Calculated properties

formula	space group	method	highest polar LO phonon frequency [1/cm]
α-AgGaO2	R-3m	r2SCAN meta-GGA	687
rhombohedral BaSrTe2	R-3m, No. 166	r2SCAN and r2SCAN+rVV10	157